low-density a-InGaZnO4 (ρ = 5.53 g/cm³), O atom (neighbours Ga at 1.86 Å (which has 4 O), In at 2.07 Å (4 O), In at 2.23 Å (6 O); 2.83 Å from the defect) at an O vacancy (charge +1; the missing O was bonded to 1 In, 1 Ga and 2 Zn; nearest metals Ga at 1.8 Å, Zn at 2.0 Å, In at 2.3 Å, Zn at 2.6 Å and Ga at 3.5 Å) by LAK on r2SCAN geometries (remark: not checked against measurements; a learned potential made the glass; this form is never the stable one in HSE06) -> ¹⁷O a_iso -66.1 MHz, ¹⁷O hyperfine principal value (smallest in magnitude) -54.1 MHz, principal ¹⁷O HFCC (middle in magnitude) -54.5 MHz, ¹⁷O hyperfine coupling Azz (largest-magnitude principal value) -89.5 MHz